Simulation summary

clean GaAs(110) surface, reaction AsH2C(CH3)3(g) → AsHC(CH3)3* + H* (dissociative adsorption; AsHC(CH3)3 goes to the Ga atom and H to the As atom) at two top atoms that face each other across a trough (bare Ga and bare As), lateral cell area of 1.35 nm² / r2SCAN+rVV10 / Bader charge of the reacting Ga atom at the transition state 0.70 e / Bader charge of the reacting H atom at the transition state 0.00 e